Simulation summary

ordered In0.25Al0.75As (P-43m)
functional: PBE
remark: doubtful
mean electronic relative permittivity: 10.81
long-wavelength refractive index (mean over directions): 3.288

ordered Mg0.5Zn0.5O (P3m1), ε_biax = +3.6% in the (0001) plane
functional: PBE+D3(BJ)
mean electronic relative permittivity: 3.893
long-wavelength refractive index (mean over directions): 1.973

Ca3AsI3 (Pm-3m)
functional: LDA
remark: doubtful
mean electronic relative permittivity: 6.400
long-wavelength refractive index (mean over directions): 2.530

ordered Cd0.5Zn0.5Se (R3m), constrained to the MgZnSe2 lattice
functional: PBEsol
remark: doubtful
mean electronic relative permittivity: 7.909
long-wavelength refractive index (mean over directions): 2.812